{"compound": "Hf5Ru6Sn", "space_group": "Immm", "system": "Sc substituting for Hf (site 2 of 3), 20% Sc", "method": "DFT (r2SCAN)", "density of states within about 0.4 eV of the Fermi energy [states/eV per atom]": 0.293}
{"compound": "(11-20) GaHgSbTe surface", "space_group": "R3m, No. 160", "system": "11.1 Å thick", "method": "DFT (PBEsol)", "surface energy σ [J m-2]": 0.3}
{"compound": "CoHf3", "space_group": "Cmcm, No. 63", "method": "hybrid DFT (HSE06)", "mean atomic volume [Å³ per atom]": 19}
{"compound": "(11-20) Ga4ZnAs4S surface", "space_group": "R3m, No. 160", "system": "7.9 Å thick", "method": "hybrid DFT (HSE06)", "electron affinity [eV]": 3.7}
{"compound": "NpOSe", "space_group": "P4/nmm", "method": "DFT (PBEsol)", "remark": "doubtful", "density of states within about 0.4 eV of the Fermi energy [states/eV per atom]": 1.670, "degree of spin polarisation around E_F [%]": 98.56}
{"compound": "KHfO3", "space_group": "C2/c", "system": "(001) surface, 8.3 Å film", "method": "DFT (PBEsol)", "surface energy σ [J m-2]": 1.0}
{"compound": "(100) Ti2Se surface", "space_group": "C2/m, No. 12", "system": "20.6 Å thick", "method": "r2SCAN+SOC", "remark": "doubtful: it includes the strain energy of another functional's geometry", "surface energy σ [J m-2]": 1.0}
{"compound": "calcium difluoride (CaF2)", "space_group": "P-62m, No. 189", "system": "neutral H in an interstitial position, 27-atom supercell", "method": "PBEsol+SOC", "net magnetic moment of the simulation cell (spin only) [Bohr magnetons]": 1, "max. atomic spin moment m_s [Bohr magnetons]": 0.286, "maximum magnitude of the site-projected orbital moment [Bohr magnetons]": 0.001}
{"compound": "(010) SnGe4C surface", "space_group": "Cm, No. 8", "system": "3.8 Å thick", "method": "DFT-LDA", "remark": "doubtful: it includes the strain energy of another functional's geometry", "surface energy σ [J m-2]": 0.8}
{"compound": "cadmium(II) iodide (CdI2)", "system": "Hg-for-Cd substitution in a sheet, substituted fraction x = 1/12", "method": "hybrid DFT (HSE06)", "ionization potential [eV]": 7.0}
{"compound": "Cu2B2S2TeSe", "space_group": "C2, No. 5", "method": "HSE03+SOC", "electron band mass [m₀]": 0.39}
{"compound": "CdSnSeTe", "space_group": "R3m", "system": "sheet, 1 layer", "method": "vdW-DF-C09", "remark": "doubtful", "electron affinity [eV]": 4.6}
{"compound": "Ti4SiBi2", "system": "thin (101)-oriented layer, film thickness ~9 Å, plane indexed on the ordered lattice, Hf replacing the outermost Ti atoms", "method": "DFT (PBEsol)", "E_vac − E_F [eV]": 3.7}
{"compound": "GaInAg2Te4", "space_group": "I-42m, No. 121", "method": "DFT (PBEsol)", "elastic stiffness constant C44 [GPa]": 21.55, "Poisson's ratio from the Hill-averaged bulk and shear moduli": 0.352, "isotropic aggregate V_P [km/s]": 3.345, "shear sound speed (polycrystalline) [km/s]": 1.598, "elastic-constant Debye temperature T_D [K]": 169.6}
{"compound": "Cu7Pd5", "space_group": "C2/m, No. 12", "system": "Pt-for-Pd substitution (next to 10 Cu and 2 Pd), 20% Pt substitution", "method": "DFT (PBEsol)", "density of states within about 0.4 eV of the Fermi energy [states/eV per atom]": 0.589}
{"compound": "PtHf2S4Se2", "space_group": "P3m1, No. 156", "system": "neutral Se-on-S antisite (site 1 of 4), 36-atom supercell", "method": "r2SCAN+D3(BJ)", "calculated maximum gap around the Fermi energy [eV]": 0.634, "calculated E_LUMO − E_HOMO [eV]": 0.634}
{"compound": "(100) Hg4CdSe2Te3 surface", "space_group": "I-4m2, No. 119", "system": "9.0 Å thick", "method": "hybrid DFT (HSE06)", "calculated bandgap energy [eV]": 1.3}
{"compound": "(110) ordered Cd0.5Zn0.5Te surface", "space_group": "Pmc2_1, No. 26", "system": "11.5 Å thick", "method": "DFT (r2SCAN)", "electron affinity [eV]": 3.6}
{"compound": "Sn3AlZn4Sr2", "space_group": "C222, No. 21", "system": "Ga-for-Zn substitution (site 2 of 3), substituted fraction x = 1/12", "method": "DFT (PBEsol)", "density of states within about 0.4 eV of the Fermi energy [states/eV per atom]": 0.247}
{"compound": "Pd2SiGe5P4", "space_group": "P1, No. 1", "method": "r2SCAN+D3(BJ)-ATM", "density of states within about 0.4 eV of the Fermi energy [states/eV per atom]": 0.112}
{"compound": "CoAg7", "space_group": "Fmmm", "method": "EAM (force field)", "mean atomic volume [Å³ per atom]": 16}
{"compound": "NaAlSi", "space_group": "P4/nmm", "system": "(100) surface, 10.3 Å film", "method": "DFT (PBEsol)", "density of states within about 0.2 eV of the Fermi energy [states/eV per atom]": 0.184}
{"compound": "Al4CdSb4S", "space_group": "R3m, No. 160", "method": "SevenNet-0 (machine-learned potential)", "modulus of rigidity (Hill average) [GPa]": 16.78, "Young's modulus E in the Hill approximation [GPa]": 45.10, "elastic stiffness constant C11 [GPa]": 71.83, "elastic stiffness constant C12 [GPa]": 36.34, "elastic stiffness constant C13 [GPa]": 34.58, "elastic stiffness constant C33 [GPa]": 77.88}
{"compound": "Al6Ta", "space_group": "I4/mmm, No. 139", "method": "DFT (r2SCAN)", "mean atomic volume [Å³ per atom]": 16}
{"compound": "SrCaRu2Pb4O12", "space_group": "P-1", "method": "mBEEF", "density of states within about 0.4 eV of the Fermi energy [states/eV per atom]": 0.222, "degree of spin polarisation around E_F [%]": 65.07, "max. atomic spin moment m_s [Bohr magnetons]": 1.611}
{"compound": "Sn3TaS7Se", "space_group": "P3m1, No. 156", "system": "Nb-for-Ta substitution, substituted fraction x = 1/4", "method": "rVV10", "energy of substitution [eV]": -0.1}
{"compound": "Fe3B", "space_group": "Pnma", "system": "(010) surface, 6.5 Å film", "method": "DFT (PBEsol)", "density of states within about 0.2 eV of the Fermi energy [states/eV per atom]": 0.849, "degree of spin polarisation around E_F [%]": -20.79, "max. atomic spin moment m_s [Bohr magnetons]": 2.458}
{"compound": "MoSnSe4", "space_group": "Cm, No. 8", "system": "neutral Mo-site vacancy, 36-atom supercell, referenced to the pure elements", "method": "rVV10", "ΔE_f [eV]": 2.1}
{"compound": "Co2Ta", "space_group": "Fd-3m, No. 227", "method": "PET-OMat-S (machine-learned potential)", "formation energy from the elements [eV per atom]": -0.2}
{"compound": "AlPd8Fe2", "space_group": "C2/m, No. 12", "method": "DFT (PBEsol)", "mean atomic volume [Å³ per atom]": 14}
{"compound": "(101) Sc3Y4 surface", "space_group": "I4/mmm, No. 139", "system": "6.8 Å thick", "method": "DFT (PBEsol)", "surface energy σ [J m-2]": 1.2}
{"compound": "Cs2SrPb2Se4", "space_group": "C2/m", "system": "(100) surface, 8.3 Å film", "method": "DFT (r2SCAN)", "surface energy σ [J m-2]": 0.1}